Within r2SCAN+rVV10, amorphous Si81K13Ti6 oxide (remark: a learned potential made the glass; the cells have voids; this method failed its lab check; its conductivities tend to be low) is found to have a Allen-Feldman thermal conductivity at 300 K of 0.823 W/(m K) and a thermal diffusivity at 300 K of 0.490 mm²/s.

In0.64Ga0.23Hf0.13Ox glass was studied in r2SCAN+rVV10 (remark: a learned potential made the glass; this method failed its lab check; its conductivities tend to be low), where its Allen-Feldman thermal conductivity at 300 K equals 0.786 W/(m K) and its thermal diffusivity at 300 K equals 0.313 mm²/s.

Within r2SCAN+rVV10, amorphous Ge68Ti32 oxide (remark: a learned potential made the glass; this method failed its lab check; its conductivities tend to be low) is found to have a Allen-Feldman thermal conductivity at 300 K of 0.723 W/(m K) and a thermal diffusivity at 300 K of 0.353 mm²/s.

Si7H glass (mass density 2.4 g cm⁻³) was studied in r2SCAN+rVV10 (remark: a learned potential made the glass; this method failed its lab check; its conductivities tend to be low), where its Allen-Feldman thermal conductivity at 300 K equals 0.708 W/(m K) and its thermal diffusivity at 300 K equals 0.392 mm²/s.

Hf-Al-O-N glass (cation ratio Hf:Al = 90:10, N/(N+O) = 0.45) was studied in r2SCAN+rVV10 (remark: a learned potential made the glass; this method failed its lab check; its conductivities tend to be low), where its Allen-Feldman thermal conductivity at 300 K equals 0.788 W/(m K) and its thermal diffusivity at 300 K equals 0.324 mm²/s.

Within r2SCAN+rVV10, In-Ga-O glass (cation ratio In:Ga = 61:39) (remark: a learned potential made the glass; this method failed its lab check; its conductivities tend to be low) is found to have a Allen-Feldman thermal conductivity at 300 K of 0.803 W/(m K) and a thermal diffusivity at 300 K of 0.317 mm²/s.

Within r2SCAN+rVV10, B0.197C0.803:H glass (24 at.% H, mass density 2.814 g cm⁻³) (remark: a learned potential made the glass; the glass is under strong stress; this method failed its lab check; its conductivities tend to be low) is found to have a Allen-Feldman thermal conductivity at 300 K of 1.94 W/(m K) and a thermal diffusivity at 300 K of 0.893 mm²/s.

InSnGaZnOx glass (In:Sn:Ga:Zn = 84:6:5:5) was studied in r2SCAN+rVV10 (remark: a learned potential made the glass; this method failed its lab check; its conductivities tend to be low), where its Allen-Feldman thermal conductivity at 300 K equals 0.800 W/(m K) and its thermal diffusivity at 300 K equals 0.320 mm²/s.

silicon-nitrogen glass (64 at.% Si and 36 at.% N, mass density 2.362 g cm⁻³) was studied in r2SCAN+rVV10 (remark: a learned potential made the glass; this method failed its lab check; its conductivities tend to be low), where its Allen-Feldman thermal conductivity at 300 K equals 0.834 W/(m K) and its thermal diffusivity at 300 K equals 0.487 mm²/s.

Within r2SCAN+rVV10, Zr0.62La0.38Ox glass (remark: a learned potential made the glass; this method failed its lab check; its conductivities tend to be low) is found to have a Allen-Feldman thermal conductivity at 300 K of 0.837 W/(m K) and a thermal diffusivity at 300 K of 0.365 mm²/s.

Ge–Sb–Te glass (32 at.% Ge, 33 at.% Sb and 35 at.% Te) was studied in r2SCAN+rVV10 (remark: a learned potential made the glass; this method failed its lab check; its conductivities tend to be low), where its Allen-Feldman thermal conductivity at 300 K equals 0.159 W/(m K) and its thermal diffusivity at 300 K equals 0.124 mm²/s.

Al-Hf-O-N glass (cation ratio Al:Hf = 73:27, N/(N+O) = 0.47) was studied in r2SCAN+rVV10 (remark: a learned potential made the glass; this method failed its lab check; its conductivities tend to be low), where its Allen-Feldman thermal conductivity at 300 K equals 0.962 W/(m K) and its thermal diffusivity at 300 K equals 0.400 mm²/s.

Within r2SCAN+rVV10, Sn–Ge–Se glass (5 at.% Sn, 26 at.% Ge and 69 at.% Se) (remark: a learned potential made the glass; this method failed its lab check; its conductivities tend to be low) is found to have a Allen-Feldman thermal conductivity at 300 K of 0.146 W/(m K) and a thermal diffusivity at 300 K of 0.114 mm²/s.

Within r2SCAN+rVV10, amorphous Hf55Sc25Al20 oxynitride with 50% N (remark: a learned potential made the glass; this method failed its lab check; its conductivities tend to be low) is found to have a Allen-Feldman thermal conductivity at 300 K of 0.786 W/(m K) and a thermal diffusivity at 300 K of 0.330 mm²/s.

Within r2SCAN+rVV10, hafnium titanium oxide glass (Ti/(Hf+Ti) = 0.41) (remark: a learned potential made the glass; this method failed its lab check; its conductivities tend to be low) is found to have a Allen-Feldman thermal conductivity at 300 K of 0.894 W/(m K) and a thermal diffusivity at 300 K of 0.345 mm²/s.

Within r2SCAN+rVV10, Ag–Te glass (21 at.% Ag and 79 at.% Te) (remark: a learned potential made the glass; this method failed its lab check; its conductivities tend to be low) is found to have a Allen-Feldman thermal conductivity at 300 K of 0.177 W/(m K) and a thermal diffusivity at 300 K of 0.136 mm²/s.

Si0.72Ba0.28Ox glass was studied in r2SCAN+rVV10 (remark: a learned potential made the glass; this method failed its lab check; its conductivities tend to be low), where its Allen-Feldman thermal conductivity at 300 K equals 0.617 W/(m K) and its thermal diffusivity at 300 K equals 0.347 mm²/s.

Within r2SCAN+rVV10, In-Sn-O glass (cation ratio In:Sn = 88:12) (remark: a learned potential made the glass; this method failed its lab check; its conductivities tend to be low) is found to have a Allen-Feldman thermal conductivity at 300 K of 0.785 W/(m K) and a thermal diffusivity at 300 K of 0.320 mm²/s.

Ge–As–Se glass (27 at.% Ge, 38 at.% As and 35 at.% Se) was studied in r2SCAN+rVV10 (remark: a learned potential made the glass; this method failed its lab check; its conductivities tend to be low), where its Allen-Feldman thermal conductivity at 300 K equals 0.167 W/(m K) and its thermal diffusivity at 300 K equals 0.115 mm²/s.

AlZrOx glass (Al:Zr = 92:8) was studied in r2SCAN+rVV10 (remark: a learned potential made the glass; this method failed its lab check; its conductivities tend to be low), where its Allen-Feldman thermal conductivity at 300 K equals 1.46 W/(m K) and its thermal diffusivity at 300 K equals 0.584 mm²/s.

Within r2SCAN+rVV10, amorphous Si46Ge29Al13B12 oxide (remark: a learned potential made the glass; this method failed its lab check; its conductivities tend to be low) is found to have a Allen-Feldman thermal conductivity at 300 K of 0.721 W/(m K) and a thermal diffusivity at 300 K of 0.403 mm²/s.

Within r2SCAN+rVV10, amorphous Si50K25P25 oxide (remark: a learned potential made the glass; this method failed its lab check; its conductivities tend to be low) is found to have a Allen-Feldman thermal conductivity at 300 K of 0.541 W/(m K) and a thermal diffusivity at 300 K of 0.321 mm²/s.

Within r2SCAN+rVV10, Si0.68P0.2K0.12Ox glass (remark: a learned potential made the glass; this method failed its lab check; its conductivities tend to be low) is found to have a Allen-Feldman thermal conductivity at 300 K of 0.720 W/(m K) and a thermal diffusivity at 300 K of 0.426 mm²/s.

In–S glass (15 at.% In and 85 at.% S) was studied in r2SCAN+rVV10 (remark: a learned potential made the glass; this method failed its lab check; its conductivities tend to be low), where its Allen-Feldman thermal conductivity at 300 K equals 0.177 W/(m K) and its thermal diffusivity at 300 K equals 0.126 mm²/s.

Within r2SCAN+rVV10, Zr-Al-Sr-La-O-N glass (cation ratio Zr:Al:Sr:La = 64:17:14:5, N/(N+O) = 0.38) (remark: a learned potential made the glass; this method failed its lab check; its conductivities tend to be low) is found to have a Allen-Feldman thermal conductivity at 300 K of 0.838 W/(m K) and a thermal diffusivity at 300 K of 0.375 mm²/s.

Hf0.46Al0.44La0.05Si0.05Ox glass was studied in r2SCAN+rVV10 (remark: a learned potential made the glass; this method failed its lab check; its conductivities tend to be low), where its Allen-Feldman thermal conductivity at 300 K equals 0.828 W/(m K) and its thermal diffusivity at 300 K equals 0.337 mm²/s.

Within r2SCAN+rVV10, amorphous In6Se94 (remark: a learned potential made the glass; this method failed its lab check; its conductivities tend to be low) is found to have a Allen-Feldman thermal conductivity at 300 K of 0.133 W/(m K) and a thermal diffusivity at 300 K of 0.103 mm²/s.

amorphous Ge22In17Te61 was studied in r2SCAN+rVV10 (remark: a learned potential made the glass; this method failed its lab check; its conductivities tend to be low), where its Allen-Feldman thermal conductivity at 300 K equals 0.143 W/(m K) and its thermal diffusivity at 300 K equals 0.119 mm²/s.

Within r2SCAN+rVV10, Ge–As–Te glass (38 at.% Ge, 23 at.% As and 39 at.% Te) (remark: a learned potential made the glass; this method failed its lab check; its conductivities tend to be low) is found to have a Allen-Feldman thermal conductivity at 300 K of 0.164 W/(m K) and a thermal diffusivity at 300 K of 0.121 mm²/s.

Within r2SCAN+rVV10, Si–P–Te–S glass (5 at.% Si, 15 at.% P, 50 at.% Te and 30 at.% S) (remark: a learned potential made the glass; the alloy has partly unmixed; this method failed its lab check; its conductivities tend to be low) is found to have a Allen-Feldman thermal conductivity at 300 K of 0.141 W/(m K) and a thermal diffusivity at 300 K of 0.117 mm²/s.

Within r2SCAN+rVV10, Hf0.65Si0.22Y0.13Ox glass (remark: a learned potential made the glass; this method failed its lab check; its conductivities tend to be low) is found to have a Allen-Feldman thermal conductivity at 300 K of 0.728 W/(m K) and a thermal diffusivity at 300 K of 0.308 mm²/s.

Within r2SCAN+rVV10, amorphous C54B26Si11N9 at 2.165 g/cm³ (remark: a learned potential made the glass; this method failed its lab check; its conductivities tend to be low) is found to have a Allen-Feldman thermal conductivity at 300 K of 1.34 W/(m K) and a thermal diffusivity at 300 K of 0.729 mm²/s.